First-principles data

HSE12 gives Rn [Fm-3m] an electron effective mass of 0.32 m0.